Computed values

1. AgGa3As2Se2 (space group P-4m2), Pb_Ga center (next to 2 As and 2 Se), 1 out of 12: DFT-r2SCAN substitution energy 1.50 eV
2. Pt3Al (space group P4/mbm), Cr substituting for Pt (site 1 of 3), 1 in 24: DFT-PBEsol density of states within about 0.4 eV of the Fermi level 0.529 states/eV per atom, spin polarisation near the Fermi level 10.05 %, net spin moment of the cell 3.032 μB, largest spin moment on one atom 2.890 μB
3. rock-salt ScN (space group Fm-3m), Pd substituting for Sc, 1 in 16: DFT-HSE06 substitution energy 6.92 eV
4. BaGa2Se4 (space group Cccm): AM05 (remark: doubtful: it includes the strain energy of another functional's geometry) formation energy -1.17 eV/atom
5. ZrSn4S2Se8 (space group P3m1), neutral Va_Se center (site 1 of 8), 45-atom host supercell, chemical potentials taken from the elemental phases: DFT (LDA) (remark: doubtful: it includes the strain energy of another functional's geometry) formation energy 1.26 eV
6. MgGa2Al2 (space group I4/mmm), (100) surface plane, d_slab = 4.1 Å: DFT-r2SCAN theoretical band gap 0.00 eV
7. Nb2MoSe2Te4 (space group P3m1), Bi_Te center (site 3 of 4), 1 out of 16: r2SCAN+rVV10 (remark: doubtful: the cells may differ in a second way, such as a distortion that only some of them made, so their differences needn't come from the stated change) density of states within about 0.4 eV of the Fermi level 0.570 states/eV per atom
8. BaSrNiF6 (space group P3m1): mBJ net magnetic moment 0.22 μB/atom
9. LaPtAuSi2 (space group P4/nmm), (100) surface plane, d_slab = 6.5 Å: PET-OMat-S (machine-learned potential) surface energy 1.15 J/m2
10. Zr6InC (space group R-3), B substituting for C, 1 in 4: DFT-PBEsol (remark: doubtful: the average over energy may be far from the value at the Fermi level itself, and can even change the other way) density of states within about 0.4 eV of the Fermi level 0.999 states/eV per atom
11. Mo2Ru3Co3 (space group P-6m2), neutral Co vacancy, 24-atom cell, from the pure elements: DFT-r2SCAN (remark: doubtful: the cells may be in different spin or electronic states, so their differences needn't come from the stated change) formation energy 2.07 eV
12. ordered CuAlS1.5Se0.5 (space group C2), Zn_Al center, 1 out of 8: DFT-PBEsol theoretical widest gap near the Fermi level 1.518 eV, theoretical gap between filled and empty levels 0.000 eV